Calculated properties

Q: What does Stillinger-Weber (force field) give for Cd4HgTe5 (I-4)?
A: The elastic constant C44 is 22.24 GPa, the Hill-averaged Poisson ratio is 0.308, the polycrystalline longitudinal sound velocity is 3.273 km s⁻¹, the transverse elastic wave velocity in the polycrystal is 1.724 km s⁻¹ and the elastic Debye temperature θ_D is 177.2 K.

Q: What does HSE06 give for BeHg3S2Se2 (Fmm2) ((001) biaxial strain, ε = +2%)?
A: The atomic volume is 24.3 A^3/atom.

Q: What does PBEsol give for Li4Cl3Br (Pm-3m) (+2.4% (001) biaxial strain, out-of-plane dimension fixed)?
A: The frequency of the lowest Γ-point optical mode (negative values denote imaginary frequencies) is 80.30 cm^-1.

Task: estimate the PBEsol result for calcium pyrovanadate (P-1) (-1.5% axial strain in the [010] direction) (remark: without LO-TO splitting).
Answer: ω_max(Γ) 935 cm^-1

Q: What does HSE06+BSE give for KRb3Pt2H4 (P-4m2) (-0.8% axial strain in the [100] direction)?
A: The binding energy of the first direct exciton is 1.322 eV and the lowest dipole-allowed exciton energy is 1.787 eV.

Q: What does PET-OMat-S (machine-learned potential) give for La2Ru4ZnSn3 (P-4m2)?
A: The frequency of the lowest Γ-point optical mode (negative values denote imaginary frequencies) is -56.93 cm^-1.

Task: estimate the PBEsol result for Cu2STe (P-4m2).
Answer: bulk modulus 82 GPa

Q: What does LDA give for AuAlS2 (R-3m)?
A: The frequency of the lowest Γ-point optical mode (negative values denote imaginary frequencies) is 79.83 cm^-1.

Task: estimate the AM05 result for TiPt5 (Cmmm) (remark: doubtful: it includes the strain energy of another functional's geometry).
Answer: ΔE_f -0.62 eV/atom

Q: What does B3PW91 give for Ba3SrAg4Se6 (Cm) (-0.5% biaxial strain in the (100) plane)?
A: The calculated energy band gap is 2.32 eV.

Task: estimate the r2SCAN+D3(BJ) result for GaAl2P2As (I-4m2) (+1.5% biaxial strain in the (001) plane).
Answer: calculated E_g (direct) 1.845 eV

Q: What does HSEsol give for Hf2CSe (R-3m)?
A: The electronic density of states near the Fermi level (within about 0.2 eV) is 0.269 states/eV per atom and the mean carrier speed at the Fermi energy is 3.679 10⁵ m/s.

Q: What does TM give for Mg2Zn2S3Te (R3m) ((0001) biaxial strain, ε = -0.75%) (remark: doubtful: the cell isn't fully relaxed)?
A: The strain energy per atom is 1.181 meV/atom and the average in-plane stress (tensile positive) is -0.821 GPa.

Task: estimate the PET-OMAD-S (machine-learned potential) result for CdGaSbTe (R3m).
Answer: frequency of the lowest Γ-point optical mode (negative values denote imaginary frequencies) 36.45 cm^-1

Q: What does HSE06 give for K2CaH3F (Immm)?
A: The calculated E_g (direct) is 4.517 eV.

Task: estimate the r2SCAN result for Sc2AlN3 (P-3m1).
Answer: a-axis lattice constant 3.091 Å, c 7.532 Å, calculated density 4.233 g/cc, mean nearest-neighbour (NN) spacing 2.165 Å, distance from aluminum to the closest atom in its first coordination shell 2.109 Å and distance from Al to its farthest first-shell neighbor 2.109 Å

Task: estimate the HSE06 result for YNiAl5 (P4/mmm).
Answer: electronic density of states near the Fermi level (within about 0.2 eV) 0.268 states/eV per atom

Task: estimate the PET-OMAD-S (machine-learned potential) result for KNaCdS2 (I-4m2) (remark: without LO-TO splitting).
Answer: ω_max(Γ) 294 cm^-1

Q: What does r2SCAN give for Au3ZnGa2 (P4/mmm) (using the Ir3ZnGa2 cell parameters)?
A: The electronic density of states near the Fermi level (within about 0.2 eV) is 0.194 states/eV per atom, the Drude plasma energy ħω_p averaged over directions is 8.079 eV, the free-carrier plasma energy in the ab plane is 8.152 eV, the Drude ħω_p (c-axis component) is 7.932 eV, the (ρλ)_avg over directions is 10.59 10⁻¹⁶ Ω m² and the bulk resistivity × MFP, basal plane is 10.30 10⁻¹⁶ Ω m².

Q: What does ωB97X give for LiBaInSb2 (I-4m2) (remark: doubtful: the run may have ended in a false, metastable or unconverged electronic or spin state)?
A: The calculated energy band gap is 3.72 eV.

Q: What does mBEEF give for Cs2Sr2PBi (P4mm)?
A: The electron effective mass m* is 0.24 m_0.

Task: estimate the r2SCAN result for Li2MgGeTe4 (I-4) ((001) biaxial strain, ε = +2%).
Answer: frequency of the lowest Γ-point optical mode (negative values denote imaginary frequencies) 45.79 cm^-1, ε_∞ (isotropic average) 6.041 and directionally averaged long-wavelength refractive index 2.458

Task: estimate the r2SCAN result for MoCu2Au2 (P-3m1).
Answer: electronic density of states near the Fermi level (within about 0.2 eV) 0.496 states/eV per atom

Task: estimate the PBEsol result for lanthanum silver oxysulfide (Cmme) (using the LaAuOS cell parameters) (remark: without LO-TO splitting).
Answer: ω_max(Γ) 453 cm^-1

Q: What does r2SCAN+SOC give for Hf4Nb3 (I4/mmm)?
A: The atomic volume is 20.3 A^3/atom.

Q: What does r2SCAN+D3(BJ) give for strontium thioaluminate (I422) ((110) biaxial strain, ε = +1.6%)?
A: The frequency of the lowest Γ-point optical mode (negative values denote imaginary frequencies) is 64.02 cm^-1, the ε_∞ (isotropic average) is 4.257 and the directionally averaged long-wavelength refractive index is 2.063.

Task: estimate the HSE06 result for CaTi2Ir2 (I4/mmm) (remark: without LO-TO splitting).
Answer: ω_max(Γ) 306 cm^-1

Q: What does PBEsol give for RuIrGeSi (Cmmm)?
A: The ΔE_f is -0.37 eV/atom.

Task: estimate the PBEsol result for RbCoF6 (R-3m).
Answer: atomic volume 15.3 A^3/atom

Q: What does r2SCAN+SOC give for PtGaGe (F-43m)?
A: The atomic volume is 17.6 A^3/atom.

Task: estimate the HLE16 result for PbCdS2 (C2/m).
Answer: calculated energy band gap 1.77 eV

Task: estimate the r2SCAN result for Cs2Zn2AsP (C2/m).
Answer: atomic volume 29.5 A^3/atom